| compound | symmetry | case | method | remark | highest Γ-point phonon frequency [cm^-1] |
|---|---|---|---|---|---|
| InGaTe3 | P21/m | - | rVV10 | without LO-TO splitting | 202 |
| In₅PSb₄ | R3m | (0001) biaxial strain, ε = -1.5% | DFT-PBEsol | without LO-TO splitting | 296 |
| Al₃TaNi₂ | Cmmm | cell parameters taken from Ti₂TaAl₃ | PET-OMat-S (machine-learned potential) | without LO-TO splitting | 296 |
| Al₃Ga₂As₅ | Cm | uniaxially strained by -0.8% along [100] | DFT-HSE06 | without LO-TO splitting | 376 |